With r²SCAN+rVV10, we obtain for the etch step (*N)2(*NH)SiCl + HCl(g) + H2O(g) → (*N)(*NH)SiCl2 + *NH + H2O(g) (HCl breaking the Si-N back bond (to *N), with H2O as the proton's relay) on β-Si3N4(0001) with 6.0 NH2 and 6.0 NH per nm² (1.50 nm² cell) (remark: not checked against measurements; a better way to the gas may need less) a desorption energy E_des of the volatile product of 0.52 eV.
Calculations on the etch step (*O)SiF3 + COF2(g) → *OCOF + SiF4(g) (COF2 breaking the last Si-O back bond; once the site has reacted with 2 HF) on a-SiO2 (4.1 F/nm²) (Si center with bond distances of 1.56, 1.57 and 1.57 Å to F and 1.60 Å to O before reaction, 1.60 Å bond cleaved, 1.45 nm² simulation cell) with HSE06-D3(BJ)//r²SCAN+rVV10 with a CCSD(T) cluster correction (remark: not checked against measurements; a better way to the gas may need less; one patch of a glass that a learned potential made; one site of one small amorphous model; the surface is metastable, as it has a lower form) yield a desorption energy E_des of the volatile product of 0.39 eV.